When arsenic on the tellurium site in Ga<sub>4</sub>SnSb<sub>2</sub>Te (#121) (substitution level 1/4) is calculated with r2SCAN+D3(BJ)+SOC (remark: doubtful: it includes the strain energy of another functional's geometry), the substitutional energy is 0.22 eV.
When cadmium on the magnesium site (next to 1 Mg, 3 Ru and 12 Zn) in Mg<sub>3</sub>RuZn<sub>8</sub> (#156) (substitution level 1/9) is calculated with WC (remark: doubtful: it includes the strain energy of another functional's geometry), the substitutional energy is 0.72 eV.
When Li substituting for Hg (site 2 of 2) in Hg2GeSe4 (I-4) (1 in 10) is calculated with r2SCAN+SOC (remark: doubtful: it includes the strain energy of another functional's geometry), the substitutional energy is -0.88 eV.
We ran BEEF-vdW on vanadium on the tungsten site (site 3 of 3) in W<sub>5</sub>Mo (#123) (substitution level 1/20) (remark: doubtful: it includes the strain energy of another functional's geometry) and found that its substitutional energy is -0.36 eV.